Computed values

* Cl⁺ elimination from WCl3⁺ in vacuum to yield WCl2: ωB97M-V//ωB97X-D3(BJ) (remark: not checked against measurements; a ground state's spin is unsure) D(0 K) 9.14 eV
* a free-standing (011) film of 12 cation layers cut from polar orthorhombic (Pca21) HfO2, polar axis c, with 1 × (OH⁻ added on the positive face and H⁺ added on the negative face) per 37 Å² cell: r²SCAN+rVV10 (remark: not checked against measurements) percent change in the distance between cation planes 1 and 2 with respect to the bulk (counting from the positively polarized surface) -22.2 %, percent change in the distance between cation planes 2 and 3 with respect to the bulk (counting from the positively polarized surface) 10.7 %, percent change in the distance between cation planes 3 and 4 with respect to the bulk (counting from the positively polarized surface) -2.9 %, percent change in the distance between cation planes 4 and 5 with respect to the bulk (counting from the positively polarized surface) 1.7 %, percent change in the distance between cation planes 5 and 6 with respect to the bulk (counting from the positively polarized surface) -0.9 %, percent change in the distance between cation planes 6 and 7 with respect to the bulk (counting from the positively polarized surface) 0.4 %
* reaction Mo((CH3)3CN)2(N(CH3)2)2* → Mo((CH3)3CN)2(CH3NCH2)(N(CH3)2)* + H* on Mo(110) precovered with 3.4 C2H5 per nm², slab area 1.75 × 10⁻¹⁴ cm² per cell: harmonic transition-state theory on RPBE//rev-vdW-DF2 (remark: the layer rearranges into a higher form than its reference, and a lower one may exist; may be too fast, as any rise to the separated fragments isn't counted) log10 of the probability of reaction per impinging gas molecule at 300 °C, provided the layer does not block it -42.6
* reduced-density amorphous InGaZnO4 (ρ = 5.53 g cm⁻³), In atom (bonded to 5 O; 3.07 Å from the defect) at an O vacancy holding one H (charge -1; as H on metal; the missing O was bonded to 3 In and 1 Ga; nearest metals Ga at 2.0 Å, In at 2.2 Å, In at 2.3 Å, In at 2.7 Å and In at 3.0 Å): DFT (r2SCAN) (remark: such values missed their lab check, which had only other elements; a learned potential made the glass; metals trap two of the electrons, and in HSE06 such forms are almost never as stable as charge +1) ¹¹⁵In nuclear quadrupole coupling constant (C_Q) -294 MHz, electric-field-gradient (EFG) asymmetry η 0.89